The (Ti_Al–Sc_Al) defect complex in wurtzite aluminum nitride (charge -1, spin 1, about Cs symmetry, nucleus: Al with 4 N at 1.85 to 1.92 Å, 3.27 Å from the atom with the most spin, mean of 2 alike) was studied in PBEsol on HSE06 geometries, where its aluminum-27 nuclear quadrupole coupling eQV_zz/h equals -4.36 MHz and its net spin within the atom's Voronoi cell equals 0.007 electrons.